{"compound": "a Ga dangling bond (backed by three N) with added O near the interface of SiO2 on the polar faces of GaN", "system": "0.7 Å into the GaN from interface 1, the Ga face, (0001), of GaN against SiO2", "method": "HSE", "remark": "one site in one model; shallow levels aren't counted; a lower structure may be missing; the passivant also bonds to other atoms", "most stable defect charge state with the Fermi energy at the valence-band maximum of GaN [e]": 1, "favored charge state under n-type-limit conditions, EF = EC of GaN [e]": -1}